Simulation summary

wurtzite gallium mononitride, iron incorporated on the gallium sublattice adjacent to interstitial beryllium, charge +1, spin 2, about Cs symmetry, nucleus: Ga with 4 N at 1.88 to 2.02 Å and 1 Be at 2.27 Å, 3.6 Å from the atom with the most spin, mean of 2 alike; r²SCAN on HSE06 geometries; quadrupole coupling eQVzz/h of ⁶⁹Ga 35.3 MHz; net spin on the atom (in its Voronoi cell) 0.006 electrons
monoclinic gallium sesquioxide, calcium incorporated on the gallium sublattice adjacent to indium incorporated on the gallium sublattice, charge +1, spin 1, on the Ga site with 6 O at a mean 2.00 Å and the Ga site with 6 O at a mean 2.00 Å, about C1 symmetry, nucleus: Ga with 6 O at 1.93 to 2.07 Å, 5.26 Å from the atom with the most spin; PBEsol on HSE06 geometries; quadrupole coupling eQVzz/h of ⁶⁹Ga 11.3 MHz; net spin on the atom (in its Voronoi cell) -0.004 electrons